Simulation summary

| Formula | Case | Theory | Remark | Stable charge with the Fermi level at the VBM of β-Ga2O3 [e] | Stable charge with the Fermi level at the CBM of β-Ga2O3 [e] |
|---|---|---|---|---|---|
| V_O–N pair near the amorphous Al2O3/β-Ga2O3(-201) heterointerface | 0.7 Å into the amorphous Al2O3 from interface 2 | HISS | one site in one model; shallow levels aren't counted; includes a wider rearrangement of the stack; a more oxidized form may be more stable | 5 | -1 |